Computed values

At the HSE06@PBE level, monoclinic Ge2In2O7 (-1% uniaxial strain along [010]) shows a computed minimum direct energy gap of 3.788 eV. In the lab, unstrained Ge2In2O7 (C2/m) shows a band gap of 4.43 eV.
According to PBE0, Br2LuO2Sc (space group P4mm) (-3.6% biaxial strain in the (001) plane) has a computed minimum direct energy gap of 6.169 eV.
At the GW (G₀W₀@PBE) level, AlGaIn2N4 (space group Cm) (+2.25% shear strain between [010] and [100]) shows a computed minimum direct energy gap of 1.327 eV.
At the HSE03 level, wurtzite ZnSe (space group P63mc) shows a computed minimum direct energy gap of 2.347 eV. In experiments on it, the band gap is 2.83 eV (wurtzite, 300 K).